DFT results

| compound | symmetry | system | functional | remark | result |
|---|---|---|---|---|---|
| GaN | P63mc | cleavage through a sheet of Al on Ga sites in the (10-10) plane, wurtzite structure, 1.51 Al per nm² or 1 per 4 primitive cells of the plane, neutral cell, cut between atomic planes 1.84 Å apart, with Ga and N outermost on both sides, with Al in the crystal before cleaving | r²SCAN | - | Bader charge on Al 2.41 e; closest Al-N contact 1.894 Å; sheet-normal dilatation -0.02 Å |
| amorphous oxide of In and Ga in the atomic ratio 1:1 | - | Ga atom (bonded to 5 O; 3.81 Å from the defect) at an O vacancy (charge 0; the missing O was bonded to 3 Ga; nearest metals Ga at 1.4 Å, Ga at 1.9 Å, Ga at 2.3 Å, In at 3.4 Å and Ga at 3.7 Å) | r²SCAN | not checked against measurements; a learned potential made the glass; with the core hole its sign may differ | initial-state Ga 1s core-level binding energy shift relative to the Ga average in the defect-free film -0.17 eV; change in the atom's initial-state Ga 1s binding energy on introducing the defect 0.06 eV |
| intermediate in the aqueous cleavage of the Si-O bond of SiF-O at a corner of the cube Si8O12, whose other corners bear H (a cluster model of SiO2) by acid hydrolysis with H3O⁺ | - | 3 further explicit waters, etchant at 1 mol/L, associative path; at this point: adduct | ωB97M-V/SMD//B3LYP-D4 | - | Si-O Wiberg bond order (bond to the leaving group) 0.57; IAO charge on the central Si atom 1.95 e; IAO charge on the leaving O -0.99 e |
| the reaction Ta(CH3C(CH2)(CH3)N)(N(CH3)2)3* → Ta(N(CH3)2)3* + CH3C(CH2)(CH3)N* on N-terminated ε-TaN(10-11) | - | - | harmonic transition-state theory on r2SCAN+rVV10//rev-vdW-DF2 | the same calculation in rev-vdW-DF2 missed its lab check on barriers | log10(k_f/s⁻¹) at 200 °C -3.9; log10(k_f/s⁻¹) at 300 °C -1.0; log10(k_f/s⁻¹) at 400 °C 1.1; log₁₀(k_−1/s⁻¹), reverse step, per site with θ = 1 for each reacting adsorbate, T = 300 °C -12.3 |
| product complex of the gas-phase protolysis Al(CH3CH(CH3)O)(CH3)2 + CH3CH2OH → Al(CH3CH2O)(CH3)2 + CH3CH(CH3)OH | - | singlet | ωB97X-D3(BJ) | - | Al–O distance (bond broken in the reaction) 1.99 Å; Mayer bond order of the reaction's scissile Al–O bond 0.45; H–O distance (bond broken in the reaction) 2.29 Å; Mayer bond order of the reaction's scissile H–O bond 0.03; aluminum–oxygen distance for the bond that the reaction forms 1.75 Å; Mayer bond order (MBO) of the Al–O bond created during the reaction 1.00 |
| reactant-side complex (gas-phase ligand exchange, RuHCl₃ + BH₃ → RuH₂Cl₂ + BH₂Cl) | - | singlet | PW6B95-D3(BJ)//ωB97X-D3(BJ) | not checked against measurements; a ground state's spin is unsure | enthalpy relative to the separated reactants at 298 K -64.6 kJ/mol |
| extra Ir atom in ordinary-density amorphous SiO₂ built by bond switching | - | mean over cells' lowest sites | HSE06 on r2SCAN geometries | not checked against measurements; the glass is a bond-switching model; inside a band | (3+/2+) CTL above the VBM -0.29 eV |
| amorphous oxide of In and Ga in the atomic ratio 2:1 | - | O atom (bonded to 2 In and 1 Ga at 1.85 to 2.16 Å), defect-free, quenched sample 3 | HSE06 on r2SCAN geometries | such values missed their lab check; a learned potential made the glass | C_Q(¹⁷O) 5.37 MHz |
| clean amorphous InGaZnO₄ surface | - | etch step *GaF + HF(g) → *GaF-F + H (on 1 O), where F is shared with In (HF splitting its H-F bond; once the site has reacted with 1 HF), at a site with one Ga that starts bonded to O at 1.87, O at 1.89, O at 1.90, O at 1.94 and F at 2.20 Å, 1.16 nm² cell | HSE06-D3(BJ)//r2SCAN+rVV10 | not checked against measurements; one patch of a glass that a learned potential made; the reference surface relaxed to a lower form | initial-state adsorption energy E_ad (negative for binding) -0.61 eV |
| added Be atom in a-Ti₄₂Si₈N₅₀ | - | relaxed from the largest voids, mean over sites | r²SCAN | a learned potential made the glass | μ(Be) at the equilibrium site 0 μB; distance from Be to its nearest neighbor at rest 1.66 Å |
| m-Hf₀.₅Zr₀.₅O₂ (1̄11) slab in vacuum (P21/c, 6 cation layers) | - | Hf and Zr in alternate planes, with 2 H2O taken up on each face per 44 Å² cell | r2SCAN on r2SCAN+rVV10 geometries | the same calculation in r2SCAN+rVV10 missed its lab check | surface energy σ (mean of both faces, relative to the crystal and free H2O at 0 K) 0.21 J/m2; integral adsorption energy per H₂O, starting from the uncovered film (negative for exothermic uptake) -1.353 eV |
| Cl-terminated Si₀.₅Ge₀.₅(100)-(2×1) surface with one Cl per dimer atom | - | etch step (*Si)GeCl3 + Cl(g) → *Si• + GeCl4(g) (Cl• breaking the last Ge-Si back bond, from the Ge side; once the site has reacted with 2 Cl2), at a site where one Ge atom starts bonded to Cl at 2.17, Cl at 2.17, Cl at 2.17, Si at 2.52 Å, 1.22 nm² cell | rev-vdW-DF2//r2SCAN+rVV10 | r2SCAN+rVV10 missed its lab check on barriers; includes the strain of a crowded layer; its electronic state is in doubt; one random arrangement of the alloy; semilocal DFT tends to lower or remove radicals' barriers | barrier for the reverse step, starting from the adsorbed products 3.26 eV |
| Sb₂Te₃ | - | knocked-on tellurium atom, tetradymite structure, bonded to 6 Sb, 140-atom cell at 0 K, at r2SCAN+rVV10's lattice, kicked about 3° off [10-10], 36° from pointing at a bonded neighbour, on a line that passes 1.9 Å from the Sb atom 2.6 Å ahead, one trajectory after a recoil of 10.9 eV | r2SCAN molecular dynamics | - | PE at 883.09 fs, referenced to the perfect lattice 4.56 eV |
| reaction Co(acac)3* → Co(CH3C(O)CHC(CH2)O)(acac)2* + H* on Co/Si-terminated CoSi(100) precovered with 20.5 Co per nm² | - | 1.56 nm² cell, acac: acetylacetonate | RPBE//rev-vdW-DF2 | may include the slab's own magnetism | TS energy vs. gas-phase reactant 1.46 eV; change in transition-state energy from the clean surface, with both energies relative to the gas -0.34 eV |
| amorphous oxide of Ga and Zn in the atomic ratio 1:1 | - | Ga atom (bonded to 5 O; 3.16 Å from the defect) at interstitial H (charge -1; as H on metal; nearest metals Zn at 1.6 Å, Zn at 1.7 Å, Ga at 3.2 Å, Ga at 3.2 Å and Ga at 3.5 Å) | HSE06 on r2SCAN geometries | such values missed their lab check; a learned potential made the glass; usually not the lowest form at this charge; includes a lasting rearrangement of the glass | NQCC C_Q for Ga-71 21.5 MHz |
| InP | - | Ge_P center, charge 0, spin 1/2, about C1 symmetry, nucleus: P with 4 In at 2.56 to 2.59 Å, 4.11 Å from the atom with the most spin | HSE | sensitive to the k-mesh; the isotropic part lacks core polarization | ³¹P Fermi contact hyperfine constant 41.9 MHz; anisotropic part of the ³¹P hyperfine tensor, (A∥ − a_iso)/2 26.5 MHz |